DFT results

## a-Si3N4 slab terminated by NH2 (4.3 nm⁻²) and NH (4.3 nm⁻²), reaction [C5H7O2]* + Ru(EtCp)(NC4H4) → EtCp* + [C5H7O2]Ru(NC4H4) (Ru(EtCp)(NC4H4) = (ethylcyclopentadienyl)(pyrrolyl)ruthenium) at a full inhibitor layer of acetylacetone (enol) (bound by Hacac + NH2* → C5H7O2* + NH3; 3.4 per nm²), 10 Pa gas pressure, 1.16 nm² cell
transition-state theory on r²SCAN+rVV10 results
remark: not checked against measurements; from a constrained structure, not a true saddle; its edge-sharing tetrahedra may be unusually reactive; one patch of a glass that a learned potential made; the final products' energy is unknown; the slab has a lower form; with estimated vibrations
log10 of net reaction events per site per second at 150 °C, disregarding competing reactions: -82.1
log10 of net reaction events per site per second at 250 °C, disregarding competing reactions: -66.8
log10 of net reaction events per site per second at 350 °C, disregarding competing reactions: -56.3

## a-TiO2 slab with 4.1 surface OH per nm², reaction MoCl5 → MoCl4* + Cl* at a full inhibitor layer of butanethiol (bound by BuSH + OH* → C4H9S* + H2O; 2.7 per nm²), less one molecule per cell,, 10 Pa gas pressure, 1.46 nm² cell
transition-state theory on rev-vdW-DF2//r²SCAN+rVV10 results
remark: not checked against measurements; from a constrained structure, not a true saddle; one patch of a glass that a learned potential made; the product can fall back, so it assumes a further step that takes 1 s; the top may be a constrained point on the way into the layer; with estimated vibrations
log10 of net reaction events per site per second at 250 °C, disregarding competing reactions: -3.1
log10 of net reaction events per site per second at 400 °C, disregarding competing reactions: -5.1
log10 of net reaction events per site per second at 550 °C, disregarding competing reactions: -6.7